| crystal | case | functional | remark | result |
|---|---|---|---|---|
| a-SiO2 slab with 4.1 surface OH per nm² | reaction O-H* + Ru(EtCp)(NC4H4) → O-Ru(EtCp)* + pyrrole (Ru(EtCp)(NC4H4) = (ethylcyclopentadienyl)(pyrrolyl)ruthenium) at a full inhibitor layer of (dimethylamino)trimethylsilane (bound by SiMe3(NMe2) + H* → SiC3H9* + C2H7N; 2.8 per nm²), less one molecule per cell,, 1.45 nm² cell, gas at 10 Pa | transition-state theory on r2SCAN+rVV10 | not checked against measurements; one patch of a glass that a learned potential made; the slab has a lower form; with estimated vibrations | E_A (Arrhenius) for volatile product desorption at 250 °C 1.19 eV; log10 A (s⁻¹) for desorption of the gaseous product at 250 °C 17.7; log10(k_des/s⁻¹) of the gaseous product at 250 °C 6.2 |
| bare TiN(100) | reaction Ru(EtCp)2 → C14H17Ru* + H* (by C-H scission, on the surface's metal atoms; Ru(EtCp)2 = bis(ethylcyclopentadienyl)ruthenium) at a full inhibitor layer of 1-octanethiol (bound by OctSH → C8H17S* + ½ H2; 5.6 per nm²), 1.78 nm² cell, gas at 10 Pa | transition-state theory on optB88-vdW//r2SCAN+rVV10 | not checked against measurements; from a constrained structure, not a true saddle; its electronic state is in doubt; the final products' energy is unknown; with estimated vibrations | log10 of the net turnover frequency in s⁻¹ at 150 °C, neglecting competing reactions -77.4; log10 of the net turnover frequency in s⁻¹ at 250 °C, neglecting competing reactions -62.8; log10 of the net turnover frequency in s⁻¹ at 350 °C, neglecting competing reactions -52.8 |
| clean (0001) facet of Ru | reaction Ru(tmm)(CO)3 → Ru(tmm)(CO)2* + CO* (Ru(tmm)(CO)3 = tricarbonyl(trimethylenemethane)ruthenium) at a full inhibitor layer of benzoic acid (bound by PhCOOH → C7H5O2* + ½ H2; 1.9 per nm²), 1.57 nm² cell, gas at 10 Pa | transition-state theory on r2SCAN+rVV10 | not checked against measurements; from a constrained structure, not a true saddle; the inhibitors move aside, over an unknown barrier; the top is only an upper limit; the top may be a constrained point on the way into the layer; with estimated vibrations | lg(A/s⁻¹) for the forward reaction of the adsorbed reactant, T = 250 °C 12.8; log10 of the rate constant from the adsorbed state in s⁻¹ at 250 °C -2.9; log10 of the back-reaction rate constant in s⁻¹ at 250 °C -5.7; log10 γ (γ = reaction probability per collision) at 250 °C -15.2 |
| amorphous HfO2 with 6.7 OH per nm² | (cyclopentadienyl)trimethoxohafnium adsorbed on a full inhibitor layer of (dimethylamino)trimethylsilane (bound by SiMe3(NMe2) + H* → SiC3H9* + C2H7N; 2.5 per nm²), 1.19 nm² cell | transition-state theory on optB88-vdW//r2SCAN+rVV10 | not checked against measurements; one patch of a glass that a learned potential made; with estimated vibrations | Arrhenius activation energy for molecular desorption (250 °C) 1.04 eV; base-10 logarithm of the rate constant for desorption of the intact molecule in s⁻¹ at 150 °C 5.9; base-10 logarithm of the rate constant for desorption of the intact molecule in s⁻¹ at 250 °C 8.3; base-10 logarithm of the rate constant for desorption of the intact molecule in s⁻¹ at 350 °C 9.9 |
| clean (110) facet of W | reaction [C4H9S]* + Mo(C6H6)2 → [C4H9S]Mo(C6H6)* + C6H6 at a full inhibitor layer of butanethiol (bound by BuSH → C4H9S* + ½ H2; 6.1 per nm²), less one molecule per cell,, 1.48 nm² cell | r2SCAN+rVV10 | not checked against measurements; a spectator ligand has slipped on or left its metal; a structure isn't fully relaxed; the reference layer relaxed to a lower form | reaction energy to the adsorbed products, relative to the separated reactants 0.82 eV |
| clean (100) facet of Cu | bis(ethylcyclopentadienyl)ruthenium adsorbed on a full inhibitor layer of aniline (bound by aniline → C6H6N* + ½ H2; 3.9 per nm²), 1.01 nm² cell | transition-state theory on rev-vdW-DF2//r2SCAN+rVV10 | not checked against measurements; crowded by its periodic images; with estimated vibrations | Arrhenius activation energy for molecular desorption (250 °C) 0.66 eV; base-10 logarithm of the rate constant for desorption of the intact molecule in s⁻¹ at 150 °C 10.4; base-10 logarithm of the rate constant for desorption of the intact molecule in s⁻¹ at 250 °C 11.9; base-10 logarithm of the rate constant for desorption of the intact molecule in s⁻¹ at 350 °C 12.9 |